{"compound": "orthorhombic Pt7Ag5", "space_group": "Pmm2", "method": "r2SCAN", "electronic density of states N(EF) with SO coupling [per eV per atom]": 0.71}
{"compound": "tetragonal Zr8Bi", "space_group": "I4/mmm", "method": "r2SCAN", "electronic density of states N(EF) with SO coupling [per eV per atom]": 1.10}
{"compound": "orthorhombic MnPuO4", "space_group": "Cmmm", "method": "r²SCAN+U", "electronic density of states N(EF) with SO coupling [per eV per atom]": 0.31}
{"compound": "La2AgAuZn4", "space_group": "Amm2", "method": "r2SCAN", "electronic density of states N(EF) with SO coupling [per eV per atom]": 0.58}
{"compound": "tetragonal La5Zn4Sn", "space_group": "P4/mmm", "method": "r2SCAN", "electronic density of states N(EF) with SO coupling [per eV per atom]": 0.78}
{"compound": "Ba3Ga4Sn4", "space_group": "Immm", "method": "r2SCAN", "electronic density of states N(EF) with SO coupling [per eV per atom]": 0.32}
{"compound": "hexagonal La5Sn3As", "space_group": "P63/mcm", "method": "r2SCAN", "electronic density of states N(EF) with SO coupling [per eV per atom]": 0.13}
{"compound": "Sc4IrZn3", "space_group": "P4/mmm", "method": "r2SCAN", "electronic density of states N(EF) with SO coupling [per eV per atom]": 0.65, "cohesive energy including spin-orbit coupling [eV per atom]": 3.96}
{"compound": "tetragonal ScHfFeRu", "space_group": "P4mm", "method": "r2SCAN", "electronic density of states N(EF) with SO coupling [per eV per atom]": 0.79, "cohesive energy including spin-orbit coupling [eV per atom]": 5.56}
{"compound": "orthorhombic LiAuNpTe3", "space_group": "Cmcm", "method": "r²SCAN+rVV10", "electronic density of states N(EF) with SO coupling [per eV per atom]": 0.41}
{"compound": "rhombohedral Mg4PdPt2", "space_group": "R-3m", "method": "r2SCAN", "electronic density of states N(EF) with SO coupling [per eV per atom]": 0.32}
{"compound": "orthorhombic CeNp3S4", "space_group": "Cmmm", "method": "r2SCAN", "electronic density of states N(EF) with SO coupling [per eV per atom]": 0.60}
{"compound": "Na5Np3O12", "space_group": "P-62m", "method": "r2SCAN", "electronic density of states N(EF) with SO coupling [per eV per atom]": 0.73}
{"compound": "Pt3Cu2Al", "space_group": "Cmmm", "method": "r2SCAN", "electronic density of states N(EF) with SO coupling [per eV per atom]": 0.31, "cohesive energy including spin-orbit coupling [eV per atom]": 5.02}
{"compound": "ZrVSb", "space_group": "I4/mmm", "method": "r2SCAN", "electronic density of states N(EF) with SO coupling [per eV per atom]": 0.59}
{"compound": "tetragonal La2MnPt4Ga3", "space_group": "P-4m2", "method": "r2SCAN", "electronic density of states N(EF) with SO coupling [per eV per atom]": 0.63}
{"compound": "orthorhombic Hf2Zr3In3", "space_group": "Immm", "method": "r2SCAN", "electronic density of states N(EF) with SO coupling [per eV per atom]": 0.71}
{"compound": "orthorhombic Ba6Au2As", "space_group": "Pnnm", "method": "r2SCAN", "electronic density of states N(EF) with SO coupling [per eV per atom]": 0.86}
{"compound": "hexagonal Mn4ZnSnC2", "space_group": "P-6m2", "method": "r2SCAN", "electronic density of states N(EF) with SO coupling [per eV per atom]": 0.35}
{"compound": "La3Bi2Sb", "space_group": "Immm", "method": "r²SCAN+rVV10", "electronic density of states N(EF) with SO coupling [per eV per atom]": 0.14}
{"compound": "NbNi2Ir", "space_group": "Cmcm", "method": "r2SCAN", "electronic density of states N(EF) with SO coupling [per eV per atom]": 0.39, "cohesive energy including spin-orbit coupling [eV per atom]": 5.90}
{"compound": "HfCuGa2", "space_group": "P4/mmm", "method": "r2SCAN", "electronic density of states N(EF) with SO coupling [per eV per atom]": 0.29}
{"compound": "hexagonal K3NaIr2O9", "space_group": "P63/mmc", "method": "r2SCAN", "electronic density of states N(EF) with SO coupling [per eV per atom]": 0.44, "cohesive energy including spin-orbit coupling [eV per atom]": 4.03}
{"compound": "tetragonal CrNi14Sb", "space_group": "P4/mmm", "method": "r2SCAN", "electronic density of states N(EF) with SO coupling [per eV per atom]": 1.20}